First-principles data

Within derived from the study of a defect (r2SCAN, against HSE06's band edges), and from the study of self-trapping (r2SCAN, with the carrier's self-interaction removed), TiSi5O12 in C2 is found to have a cost of replacing a hole by a proton of -1.49 eV.
the barium hafnium vanadium oxide BaHfV2O8 in C2/m, no. 12 was studied in derived from the study of a defect (r2SCAN, against HSE06's band edges), and from the study of self-trapping (r2SCAN, with the carrier's self-interaction removed), where its cost of replacing a hole by a proton equals -1.80 eV.
weberite-type TaY3O7 in C222_1, no. 20 was studied in derived from the study of a defect (r2SCAN, against HSE06's band edges), and from the study of self-trapping (r2SCAN, with the carrier's self-interaction removed), where its cost of replacing a hole by a proton equals -1.22 eV.
the praseodymium erbium oxide PrErO3 in Pnma, no. 62 was studied in derived from the study of a defect (r2SCAN, against HSE06's band edges), and from the study of self-trapping (r2SCAN, with the carrier's self-interaction removed), where its cost of replacing a hole by a proton equals -1.34 eV.
The H interstitial (H_i) in ordered inverse spinel dimagnesium titanate was studied in derived from the study of a defect (r2SCAN, against HSE06's band edges), and from the study of self-trapping (r2SCAN, with the carrier's self-interaction removed), where its cost of replacing a hole by a proton equals -1.23 eV.
CaAl2O4 in P21/m was studied in derived from the study of a defect (r2SCAN, against HSE06's band edges), and from the study of self-trapping (r2SCAN, with the carrier's self-interaction removed), where its cost of replacing a hole by a proton equals -0.83 eV.
Within derived from the study of a defect (r2SCAN, against HSE06's band edges), and from the study of self-trapping (r2SCAN, with the carrier's self-interaction removed), brizziite (sodium metaantimonate) is found to have a cost of replacing a hole by a proton of -1.38 eV.
Within derived from the study of a defect (r2SCAN, against HSE06's band edges), and from the study of self-trapping (r2SCAN, with the carrier's self-interaction removed), the zirconium niobium oxide ZrNb2O7 in C2/c, no. 15 is found to have a cost of replacing a hole by a proton of -2.03 eV.
Within derived from the study of a defect (r2SCAN, against HSE06's band edges), and from the study of self-trapping (r2SCAN, with the carrier's self-interaction removed), yttrium metaborate (YB3O6) in Ibam, no. 72 is found to have a cost of replacing a hole by a proton of -1.01 eV.
Within derived from the study of a defect (r2SCAN, against HSE06's band edges), and from the study of self-trapping (r2SCAN, with the carrier's self-interaction removed), Zn2TiO4 in R-3 is found to have a cost of replacing a hole by a proton of -1.82 eV.
Zr4Y3O12F in R3, no. 146 was studied in derived from the study of a defect (r2SCAN, against HSE06's band edges), and from the study of self-trapping (r2SCAN, with the carrier's self-interaction removed), where its cost of replacing a hole by a proton equals -1.23 eV.
beta-dibarium titanate was studied in derived from the study of a defect (r2SCAN, against HSE06's band edges), and from the study of self-trapping (r2SCAN, with the carrier's self-interaction removed), where its cost of replacing a hole by a proton equals -1.44 eV.
Within derived from the study of a defect (r2SCAN, against HSE06's band edges), and from the study of self-trapping (r2SCAN, with the carrier's self-interaction removed), barium trititanate (BaTi3O7) in P2_1/m, no. 11 is found to have a cost of replacing a hole by a proton of -1.62 eV.
Within derived from the study of a defect (r2SCAN, against HSE06's band edges), and from the study of self-trapping (r2SCAN, with the carrier's self-interaction removed), HfSiO4 in I41/amd is found to have a cost of replacing a hole by a proton of -1.46 eV.
ordered Hf0.5Ti0.5O2 in I4_1md, no. 109 was studied in derived from the study of a defect (r2SCAN, against HSE06's band edges), and from the study of self-trapping (r2SCAN, with the carrier's self-interaction removed), where its cost of replacing a hole by a proton equals -1.81 eV.
Within derived from the study of a defect (r2SCAN, against HSE06's band edges), and from the study of self-trapping (r2SCAN, with the carrier's self-interaction removed), aeschynite-type calcium metaniobate is found to have a cost of replacing a hole by a proton of -2.16 eV.
rhombohedral sodium metaniobate in R3c, no. 161 was studied in derived from the study of a defect (r2SCAN, against HSE06's band edges), and from the study of self-trapping (r2SCAN, with the carrier's self-interaction removed), where its cost of replacing a hole by a proton equals -1.65 eV.
Within derived from the study of a defect (r2SCAN, against HSE06's band edges), and from the study of self-trapping (r2SCAN, with the carrier's self-interaction removed), Sc3O4F in Pnma, no. 62 is found to have a cost of replacing a hole by a proton of -1.76 eV.
The H interstitial (H_i) in strontium titanium oxide SrTi3O7 in P2_1/m, no. 11 was studied in derived from the study of a defect (r2SCAN, against HSE06's band edges), and from the study of self-trapping (r2SCAN, with the carrier's self-interaction removed), where its cost of replacing a hole by a proton equals -1.68 eV.
Within derived from the study of a defect (r2SCAN, against HSE06's band edges), and from the study of self-trapping (r2SCAN, with the carrier's self-interaction removed), the H interstitial (H_i) in TiGa2Li2GeO8 in P222_1, no. 17 is found to have a cost of replacing a hole by a proton of -1.38 eV.
Within derived from the study of a defect (r2SCAN, against HSE06's band edges), and from the study of self-trapping (r2SCAN, with the carrier's self-interaction removed), Sr3TeO6 in P21/c is found to have a cost of replacing a hole by a proton of -0.99 eV.
Within derived from the study of a defect (r2SCAN, against HSE06's band edges), and from the study of self-trapping (r2SCAN, with the carrier's self-interaction removed), erbium borate (ErBO3) in R-3c, no. 167 is found to have a cost of replacing a hole by a proton of -0.99 eV.
Within derived from the study of a defect (r2SCAN, against HSE06's band edges), and from the study of self-trapping (r2SCAN, with the carrier's self-interaction removed), the sodium gallium oxide NaGa3O5 in C2/m, no. 12 is found to have a cost of replacing a hole by a proton of -0.45 eV.
Within derived from the study of a defect (r2SCAN, against HSE06's band edges), and from the study of self-trapping (r2SCAN, with the carrier's self-interaction removed), α-strontium metasilicate in C2/c, no. 15 is found to have a cost of replacing a hole by a proton of -1.19 eV.
Within derived from the study of a defect (r2SCAN, against HSE06's band edges), and from the study of self-trapping (r2SCAN, with the carrier's self-interaction removed), lanthanum orthovanadate (LaVO4) in P2_1/c, no. 14 is found to have a cost of replacing a hole by a proton of -1.86 eV.